{"formula": "Sr₂Pd₄ZnGe₃", "sg": "P-4m2", "xc": "SevenNet-0 (machine-learned potential)", "lowest optical phonon at the zone centre (negative if imaginary) [cm⁻¹]": 21.51}
{"formula": "TaIrO₄", "sg": "Pmn2₁", "xc": "MACE-MPA-0 (machine-learned potential)", "lowest optical phonon at the zone centre (negative if imaginary) [cm⁻¹]": 41.32}
{"formula": "LaIrAg", "sg": "Imma", "xc": "DFT (PBEsol)", "lowest optical phonon at the zone centre (negative if imaginary) [cm⁻¹]": 38.27}
{"formula": "NiGeF4", "sg": "Pmn21", "xc": "CHGNet 0.3.0 (machine-learned potential)", "lowest optical phonon at the zone centre (negative if imaginary) [cm⁻¹]": -102.0}
{"formula": "TiGa2F8", "sg": "C2/m", "xc": "PET-MAD-S 1.6 (machine-learned potential)", "lowest optical phonon at the zone centre (negative if imaginary) [cm⁻¹]": 35.63}
{"formula": "Hf₃Sn", "sg": "Pm-3n", "xc": "DFT (PBEsol)", "lowest optical phonon at the zone centre (negative if imaginary) [cm⁻¹]": 71.79}
{"formula": "C₆H₂B₂Cl₂O₄", "sg": "P-1", "case": "at 1 GPa", "xc": "HSE06+D3(BJ)", "lowest optical phonon at the zone centre (negative if imaginary) [cm⁻¹]": 62.26}
{"formula": "Sc4FePd2Zn", "sg": "R-3m", "xc": "DFT (PBEsol)", "lowest optical phonon at the zone centre (negative if imaginary) [cm⁻¹]": 87.08}
{"formula": "Pb₂ZnSe₂Te", "sg": "I-4m2", "xc": "SevenNet-0 (machine-learned potential)", "lowest optical phonon at the zone centre (negative if imaginary) [cm⁻¹]": 10.33}
{"formula": "Mn8Sn", "sg": "I4/mmm", "xc": "PET-OMat-S (machine-learned potential)", "lowest optical phonon at the zone centre (negative if imaginary) [cm⁻¹]": 122.7}
{"formula": "Pt₄NiCu₅", "sg": "P4/mmm", "xc": "PET-OMat-S (machine-learned potential)", "lowest optical phonon at the zone centre (negative if imaginary) [cm⁻¹]": 43.55}
{"formula": "Co₂AuSn", "sg": "P4/mmm", "case": "+1% biaxial strain in the (100) plane", "xc": "DFT (PBEsol)", "lowest optical phonon at the zone centre (negative if imaginary) [cm⁻¹]": 88.28}